Computed values

When MgRuGa (Pmmm) ((100)-plane biaxial strain: +2.4%) is calculated with r²SCAN, the density of electronic states g(E) within roughly 0.2 eV on either side of the Fermi level is 0.665 states/eV per atom, the Fermi-surface average of v$_{F}$ is 4.260 10⁵ m/s, the E$_{strained}$ − E$_{unstrained}$ is 8.750 meV/atom and the avg. in-plane stress (+ = tension) is 2.765 GPa. We ran OFR2 on ZnInAl3 (Cm) and found that its density of electronic states g(E) within roughly 0.2 eV on either side of the Fermi level is 0.411 states/eV per atom. When V$_{5}$Mo$_{2}$ (I4/mmm) (at p = 10 GPa) is calculated with PBEsol, the density of electronic states g(E) within roughly 0.2 eV on either side of the Fermi level is 1.102 states/eV per atom. When NbCo$_{4}$Al$_{5}$ (P4/mmm) is calculated with PBEsol, the density of electronic states g(E) within roughly 0.2 eV on either side of the Fermi level is 0.531 states/eV per atom, the G$_{Hill}$ is 111.1 GPa, the VRH-averaged elastic modulus E is 277.1 GPa, the elastic stiffness coefficient c$_{11}$ is 310.0 GPa, the elastic stiffness coefficient c$_{12}$ is 116.8 GPa and the elastic stiffness coefficient c$_{13}$ is 130.5 GPa. We ran WC on TiAuAl (I4mm) and found that its density of electronic states g(E) within roughly 0.2 eV on either side of the Fermi level is 0.568 states/eV per atom and its Fermi-surface average of v$_{F}$ is 3.915 10⁵ m/s. When Ca$_{2}$RuIrGaSi (Pmm2) (+4.5% [010]/[100] shear strain) is calculated with WC, the density of electronic states g(E) within roughly 0.2 eV on either side of the Fermi level is 0.307 states/eV per atom. When MoCrN (P4/nmm) is calculated with OFR2, the density of electronic states g(E) within roughly 0.2 eV on either side of the Fermi level is 0.488 states/eV per atom. When Pd$_{2}$Ga$_{3}$ (P$\bar{3}$m1) is calculated with optB88-vdW, the density of electronic states g(E) within roughly 0.2 eV on either side of the Fermi level is 0.245 states/eV per atom. We ran r²SCAN on Ti$_{2}$TaAl$_{3}$ (Pmmm) and found that its density of electronic states g(E) within roughly 0.2 eV on either side of the Fermi level is 0.571 states/eV per atom, its direction-averaged ω$_{p}$ is 4.615 eV and its ρ$_{0λ}$ averaged over transport directions is 11.72 10⁻¹⁶ Ω m². When Be$_{5}$Zn (F$\bar{4}$3m) is calculated with HSE06, the density of electronic states g(E) within roughly 0.2 eV on either side of the Fermi level is 0.106 states/eV per atom, the G$_{Hill}$ is 115.4 GPa, the VRH-averaged elastic modulus E is 260.5 GPa, the elastic stiffness coefficient c$_{11}$ is 262.4 GPa, the elastic stiffness coefficient c$_{12}$ is 44.43 GPa and the elastic stiffness coefficient c$_{44}$ is 119.8 GPa. When Sr5Mg (P4/mmm) is calculated with LDA, the density of electronic states g(E) within roughly 0.2 eV on either side of the Fermi level is 1.356 states/eV per atom. When ScZrS (P4/nmm) is calculated with r²SCAN (remark: doubtful: the cell may not be fully relaxed), the density of electronic states g(E) within roughly 0.2 eV on either side of the Fermi level is 0.622 states/eV per atom, the direction-averaged ω$_{p}$ is 3.433 eV, the free-carrier plasma energy in the ab plane is 4.001 eV, the Drude plasma energy ħω_p along the c axis is 1.829 eV, the ρ$_{0λ}$ averaged over transport directions is 17.55 10⁻¹⁶ Ω m² and the in-plane ρλ product is 13.04 10⁻¹⁶ Ω m². When Ta$_{2}$Nb$_{2}$GeSi (P4mm) (in the Ta$_{2}$Zr$_{2}$GeSi lattice) is calculated with HISS+SOC, the density of electronic states g(E) within roughly 0.2 eV on either side of the Fermi level is 0.356 states/eV per atom. We ran mBEEF on Ta$_{3}$Mo$_{5}$ (P4/mmm) and found that its density of electronic states g(E) within roughly 0.2 eV on either side of the Fermi level is 0.446 states/eV per atom. When Sc$_{2}$TiZnC (P4/mmm) is calculated with PBEsol, the density of electronic states g(E) within roughly 0.2 eV on either side of the Fermi level is 0.798 states/eV per atom, the G$_{Hill}$ is 87.79 GPa, the VRH-averaged elastic modulus E is 210.6 GPa, the elastic stiffness coefficient c$_{11}$ is 247.8 GPa, the elastic stiffness coefficient c$_{12}$ is 28.03 GPa and the elastic stiffness coefficient c$_{13}$ is 57.99 GPa. We ran PBEsol on Ni$_{2}$CuAl (P4/mmm) and found that its density of electronic states g(E) within roughly 0.2 eV on either side of the Fermi level is 0.270 states/eV per atom, its Fermi-surface average of v$_{F}$ is 4.286 10⁵ m/s, its G$_{Hill}$ is 91.48 GPa, its VRH-averaged elastic modulus E is 236.3 GPa, its elastic stiffness coefficient c$_{11}$ is 277.9 GPa and its elastic stiffness coefficient c$_{12}$ is 125.4 GPa.